Calculated properties

molybdenum(III) chloride, two-dimensional (2D) nanosheet, under an in-plane biaxial strain of +1.2% by PBEsol -> average nearest-neighbour interatomic distance 2.385 Å, thickness between the outermost atoms 3.372 Å, shortest Mo nearest-neighbour distance 2.355 Å, distance from Mo to its farthest first-shell neighbor 2.577 Å
VPd2Pb (Fm-3m) by revPBE (remark: not the ground state) -> net magnetic moment μ 0.6 μB/atom
CsRbGe2Br6 (Pm) by r2SCAN+D3(BJ) (remark: doubtful: it includes the strain energy of another functional's geometry) -> formation energy from the elements -1.4 eV/atom
CuIn2Al3O8 (Cm), under biaxial strain of -1.5% in the (001) plane, other dimensions fixed by MACE-MPA-0 (machine-learned potential) -> E_strained − E_unstrained 5.947 meV per atom, mean in-plane stress σ∥ (positive = tensile) -5.783 GPa